First-principles data

slab model of the monoclinic HfO₂ (011) surface (P21/c, free-standing, 8 cation layers), HF coverage of 3 per 37 Å² on each side; r2SCAN+rVV10 (remark: not checked against measurements; sensitive to the arrangement of H); unsigned vacuum potential jump ΔV_vac between opposite faces 0.00 eV; IP − IP_bare (each from the bulk valence band edge and averaged over both faces) 1.47 eV
5-cation-layer CeO₂(111) slab (fluorite, Fm-3m) in vacuum, NH₃ coverage of 1 per 51 Å² on each side; PBEsol on r2SCAN+rVV10 geometries (remark: not checked against measurements; sensitive to the arrangement of H); unsigned vacuum potential jump ΔV_vac between opposite faces 0.00 eV
free-standing α-Al₂O₃(011̄2) slab (corundum, R3̄c) with 8 cation layers, hkl in the 4.8 × 4.8 × 13.0 Å cell setting, 1 HF/24 Å² adsorbed on each face; r2SCAN+rVV10 (remark: not checked against measurements; sensitive to the arrangement of H); unsigned vacuum potential jump ΔV_vac between opposite faces 0.00 eV; IP − IP_bare (each from the bulk valence band edge and averaged over both faces) 1.41 eV
slab model of the monoclinic Hf₀.₅Zr₀.₅O₂ (1̄01) surface (P21/c, free-standing, 8 cation layers), Hf/Zr alternating plane by plane, after adsorption of 1 H₂O per side per 35 Å² cell; r2SCAN+rVV10 (remark: not checked against measurements; sensitive to the arrangement of H); unsigned vacuum potential jump ΔV_vac between opposite faces 0.00 eV; IP − IP_bare (each from the bulk valence band edge and averaged over both faces) 0.27 eV
unsupported (112) nanosheet comprising 8 cationic layers of t-ZrO₂ (P42/nmc), hkl in the 3.6 × 3.6 × 5.2 Å cell setting, 1 HCl/37 Å² adsorbed on each face; r2SCAN on r2SCAN+rVV10 geometries (remark: not checked against measurements; it may have no barrier to the lower form; sensitive to the arrangement of H; only metastable); unsigned vacuum potential jump ΔV_vac between opposite faces 0.24 eV
a free-standing (11-20) film of 10 cation layers cut from wurtzite (P63mc) AlN, with 4 H2O taken up on each face per 27 Å² cell; LDA on r2SCAN+rVV10 geometries (remark: not checked against measurements; some molecules are loosely bound and turn easily; sensitive to the arrangement of H); unsigned vacuum potential jump ΔV_vac between opposite faces 0.00 eV
free-standing (0001) film of 4 cation layers cut from hexagonal (P-3m1) La2O3, indexed using lattice parameters 3.9, 3.9 and 6.1 Å, 2×2 simulation cell, 5 H₂O per 53 Å² added to each of the two surfaces; r2SCAN on r2SCAN+rVV10 geometries (remark: not checked against measurements; the film left that phase as it relaxed, and what it became depends on the search; the phase may yet survive in DFT; sensitive to the arrangement of H); unsigned vacuum potential jump ΔV_vac between opposite faces 0.01 eV
freestanding anatase-phase (I41/amd) TiO₂ nanosheet with (001) faces and 6 cation layers, 2×2 slab model with a 57 Å² cross section, 3 H₂O added to each of its two faces; r2SCAN on r2SCAN+rVV10 geometries (remark: not checked against measurements; sensitive to the arrangement of H); unsigned vacuum potential jump ΔV_vac between opposite faces 0.00 eV